DFT results

r²SCAN+U predicts that NiPd(BO3)2 [R-3, No. 148] (temperature: 300) (remark: without scattering by spins) has a lattice thermal conductivity in its best direction at 300 K by the Boltzmann equation in r2SCAN+U of 33.64 W/(m K), a mean lattice thermal conductivity with one isotope of each element at 300 K by the Boltzmann equation in r2SCAN+U of 30.63 W/(m K), a lattice thermal conductivity along a at 300 K by the Boltzmann equation in r2SCAN+U of 33.64 W/(m K), a lattice thermal conductivity along b at 300 K by the Boltzmann equation in r2SCAN+U of 33.64 W/(m K) and a lattice thermal conductivity along c at 300 K by the Boltzmann equation in r2SCAN+U of 21.69 W/(m K).
harmonic phonons in HSE06 (as a correction to r²SCAN's) predicts that NpNbO6 [R-3, No. 148] (element: O) has a lowest optical phonon at Γ (negative if imaginary) by HSE06 of 51 cm⁻¹, a highest phonon at Γ without the LO shift by HSE06 of 951 cm⁻¹, a lowest phonon among the waves that double the cell (negative if imaginary) by HSE06 of -403 cm⁻¹, a most imaginary phonon (negative, or 0 if there is none) by HSE06 of -403 cm⁻¹ and a top of the phonon spectrum by HSE06 of 951 cm⁻¹.
a learned potential, harmonic, on a structure that the potential relaxed and DFT didn't gives Sr2Ir [I4/mcm, No. 140] a lowest optical phonon at Γ (negative if imaginary) by a learned potential of -66 cm⁻¹, a highest phonon at Γ without the LO shift by a learned potential of 144 cm⁻¹, a lowest phonon among the waves that double the cell (negative if imaginary) by a learned potential of -58 cm⁻¹, a most imaginary phonon (negative, or 0 if there is none) by a learned potential of -66 cm⁻¹ and a top of the phonon spectrum by a learned potential of 164 cm⁻¹.
HSE06 predicts that In7Ge2P7 [R3m, No. 160] has a theoretical least direct gap of 0.23 eV.
Boltzmann equation in r²SCAN predicts that RbGaSi7P2 [P21/c] has a share of the lattice thermal conductivity that is tunnelling between modes at 300 K by the Boltzmann equation in r2SCAN of 6.15 %, a ratio of the lattice thermal conductivity in r2SCAN at 300 K in the best direction to that in the worst of 4.1, a lattice thermal conductivity in r2SCAN at 300 K in the worst direction of 2.13 W/(m K), a mean width of the phonons, as a share of their frequency, in r2SCAN at 300 K of 0.6 % and a mean lattice thermal conductivity at 300 K by the Boltzmann equation in r2SCAN of 6.22 W/(m K).
an independent-particle absorption spectrum (r²SCAN, shifted to HSE06+D3's gap) gives Bi2GeS4 [R-3m, No. 166] a theoretical height of the onset of absorption above the band gap of 0.50 eV.
r²SCAN gives RuVO4 [P21, No. 4] a bulk modulus of 224 GPa.
r²SCAN predicts that aluminogermanate sodalite Na4Al3Ge3O12Br has a bulk modulus of 57 GPa.
AMSET without the carriers' screening of phonons (r²SCAN's bands fitted to HSE06's, with spin-orbit coupling) gives Cu3TaTe3Se [R3m, No. 160] (temperature: 600, bands: hse06, carriers: holes, doping: 19) a Seebeck coefficient with 10¹⁹ holes per cm³ at 600 K by AMSET of 316 μV/K, a peak power factor with holes at 600 K by AMSET of 23.1 μW/(cm K²), a peak power factor with holes at 600 K by AMSET along the best axis of 25.0 μW/(cm K²), a ratio of the best axis's peak power factor with holes at 600 K by AMSET to the worst axis's at that doping of 1.3 and a peak figure of merit with holes at 600 K for an assumed lattice of 0.90.
r²SCAN, quasi-harmonic to first order gives HfGeO4 [I41/a, No. 88] a mean linear thermal expansion at 300 K by r2SCAN of 4.7 10⁻⁶/K, a mean linear thermal expansion from 300 to 1000 K by r2SCAN of 6.0 10⁻⁶/K, a mean Grüneisen parameter at 300 K by r2SCAN of 1.13 and a thermal pressure coefficient at 300 K by r2SCAN of 3.24 MPa/K.
r²SCAN predicts that WRe [P4/nmm, No. 129] has a density of 19.97 g/cm³, an energy above competing phases of 104 meV/atom, a cohesive energy of 7.66 eV/atom and a states at Fermi level of 0.74 per eV per atom.
r²SCAN gives GaSbHBr [P3m1, No. 156] a theoretical Kane energy of the transition across the least direct gap of 10.79 eV.